Cr2AlC (space group R3m) by r2SCAN meta-GGA => Cr 3d electron count per atom (filled states) 5.1, E_F-referenced center of mass of the occupied Cr 3d partial DOS -2.60 eV, Al 3p electron count per atom (filled states) 2.2, E_F-referenced center of mass of the occupied Al 3p partial DOS -3.84 eV, C 2p electron count per atom (filled states) 3.2, E_F-referenced center of mass of the occupied C 2p partial DOS -5.00 eV
Mn3GeO6 (space group R3) by r2SCAN+U => bulk-to-shear modulus ratio 2.52, v_l 7.21 km s⁻¹, transverse sound velocity 3.67 km s⁻¹, average sound velocity 4.12 km s⁻¹, θ_D 562 K, theoretical minimum κ_L 1.7 W m⁻¹ K⁻¹
Cu4ErPd (space group F-43m, cubic) by r2SCAN meta-GGA => volume-specific absorption cross-section σ_abs/V of a small sphere in H₂O (400–700 nm) 19 μm²/μm³, volume-specific absorption cross-section σ_abs/V of a small sphere in H₂O (700–1350 nm) 6.0 μm²/μm³
Ni2SiY (space group Pnma, orthorhombic) by r2SCAN meta-GGA => absorptive part of the interband relative permittivity at 3 eV 10, absorptive part of the interband relative permittivity at 5 eV 7.9
NpBrClF (space group R3m) by r2SCAN+rVV10 shifted to the HSE06 gap => direct absorption edge (α = 1 μm⁻¹) 3.54 eV, calculated absorption edge offset above E_g 0.07 eV, direct absorption edge (α = 10 μm⁻¹) 3.58 eV, α_dir(589 nm) 0.00 per μm, maximum theoretical PV efficiency for a 0.5-micrometer-thick absorber (direct absorption only) 1.1 %
Cs2GeOS2 (space group C2/m, monoclinic) by r2SCAN+rVV10 => formation energy -1.45 eV per atom
AsNi7 (space group Fm-3m, cubic) by r2SCAN meta-GGA => absorptive part of the interband relative permittivity at 0.5 eV 100, absorptive part of the interband relative permittivity at 0.75 eV 58, absorptive part of the interband relative permittivity at 1 eV 51, absorptive part of the interband relative permittivity at 1.25 eV 45, absorptive part of the interband relative permittivity at 1.5 eV 35, absorptive part of the interband relative permittivity at 2 eV 24
C15H11Cl2NO4 (space group P-1, triclinic) by r2SCAN+rVV10 => CBM effective mass 22.00 m_0
Be2CdSe3 (space group Fdd2, orthorhombic) by r2SCAN meta-GGA => shear elastic modulus 35.1 GPa, modulus of elasticity 89.7 GPa, Poisson's ratio ν 0.28, density ρ 4.96 g/cc, bulk modulus (K) 67.3 GPa, universal anisotropy index A^U 0.51
Eu3GdO16V4 (space group C222, orthorhombic) by HSE06 hybrid DFT => calculated band gap 3.46 eV
Ir7Ni2Sr3 (space group R-3m, rhombohedral) by r2SCAN meta-GGA => intensity reflection coefficient at 450 nm 67 %, intensity reflection coefficient at 550 nm 69 %, intensity reflection coefficient at 633 nm 67 %, intensity reflection coefficient at 650 nm 67 %
FrNp2O6 (space group P-1, triclinic) by r2SCAN shifted to the HSE06 gap => refractive index extrapolated to infinite wavelength 1.97, ε_inf 3.87, refractive index n (λ = 589 nm) 2.03, double refraction at long wavelengths 0.057, 589 nm birefringence 0.074, V_d 20